First-principles data

Crystal	Space group	System	Method	Calculated band gap [eV]
La3AuZn2	-	film with its surfaces parallel to the (110) planes, thickness of about 8 Å, with substitution of the outermost Au by Ag	GGA-PBEsol	0.00
tetragonal LaPd7As2	I4/mmm	-	HSE	0.00
W2N3	P63/mmc	-	optB88-vdW	0.00
(001)-oriented cubic RhAsTe surface	P2_13	12.3 Å thick layer	HSEsol	0.54